Calculated properties

RPBE gives P substituting for Ni at the metastable form of the coincidence interface of Si-terminated NiSi2(111) with N-terminated TiN(111) (one solute atom per 0.88 nm², matched at 7:12 surface cells, rotated by 10.9°, TiN strained by -2.8% and -2.8%) (remark: not checked against measurements; an idealized interface, with no sites tried inside the TiN; the clean interface may be only metastable) an energy change on moving the solute from a substitutional site in bulk NiSi2 to the most stable segregation site of -2.40 eV.

r2SCAN meta-GGA gives Ti on the Si site at the Σ11 (113)[1-10] symmetric tilt grain boundary in fluorite NiSi2 (substituting on the most compressed Si site, one solute atom per 0.72 nm²) (remark: not checked against measurements) an energy change on moving the solute from a substitutional site in bulk NiSi2 to the segregation site of 0.08 eV.